First-principles data

PBEsol predicts that La_Y in YZnGa₂ in P4/mmm, tetragonal (1 out of 8) has a substitution energy of 0.69 eV.
r2SCAN+D3(BJ)-ATM gives F_O in inverse perovskite Sr₃SnO (1 out of 7) a substitution energy of 0.69 eV.
MACE-MPA-0+D3(BJ) (machine-learned potential) gives Ag_As (6-fold site) in α-diarsenic tritelluride (1 out of 12) (remark: doubtful: it relaxed to a cell whose proportions differ from the given one's by over 8%) a substitution energy of 0.10 eV.
r²SCAN gives Mg_Ga (site 1 of 4) in Ga₄N₂PAs in Pm, monoclinic (1 out of 16) a substitution energy of 0.20 eV.